DFT results

Compound, Symmetry, Case, Theory, Remark, Result
Fe7PdB4 (iron palladium boride), Amm2, dopants far apart, DFT (LDA), -, D(E) averaged from about 0.4 eV below to about 0.4 eV above E_F 0.899 states/eV per atom; spin polarization near E_F -17.06 %; M_tot per cell 24.43 μB; largest local spin magnetic moment μ_spin 1.972 μB
ScPdCu4, F-43m, -, DFT-PBEsol, -, D(E) averaged from about 0.4 eV below to about 0.4 eV above E_F 0.536 states/eV per atom
Bi3Se3O, P63/m, "neutral vacancy on the bismuth sublattice (V(Bi)), 28 atoms per supercell", hybrid DFT (HSE06), doubtful, D(E) averaged from about 0.4 eV below to about 0.4 eV above E_F 0.155 states/eV per atom
WRu2Pt intermetallic, P4/mmm, "neutral ruthenium antisite on the platinum site (Ru(Pt)), 32 atoms per supercell", WC, -, D(E) averaged from about 0.4 eV below to about 0.4 eV above E_F 0.639 states/eV per atom
FeTa2S6, C2/m, "neutral S vacancy (site 2 of 3), 27-atom cell", rVV10, -, D(E) averaged from about 0.4 eV below to about 0.4 eV above E_F 0.353 states/eV per atom; spin polarization near E_F -45.30 %; M_tot per cell 6.415 μB; largest local spin magnetic moment μ_spin 2.746 μB
Ti3Ru2Cu, P4/mmm, "Au substituting for Cu, 1 in 4", hybrid DFT (HSE06), -, D(E) averaged from about 0.4 eV below to about 0.4 eV above E_F 0.401 states/eV per atom
Mg3Si2, P4/mbm, "neutral Mg vacancy (4-fold site), 40-atom cell", SCAN+rVV10, -, D(E) averaged from about 0.4 eV below to about 0.4 eV above E_F 0.254 states/eV per atom
Ba2AgGa3 intermetallic, Fmmm, "substitutional rubidium impurity at the barium site (Rb(Ba)) (next to 2 Ag and 10 Ga), 1 of 8 replaced", BEEF-vdW, -, D(E) averaged from about 0.4 eV below to about 0.4 eV above E_F 0.709 states/eV per atom